At the PBEsol level, PbZnSeTe (Fmmm) (under an applied pressure of 2 GPa) shows a lattice parameter a of 7.357 Å, a unit cell dimension b of 8.928 Å, a c of 11.83 Å, a crystal density of 8.191 g/cm^3, a ⟨dNN⟩ of 2.856 Å and a d_min(Pb–first shell) of 2.812 Å.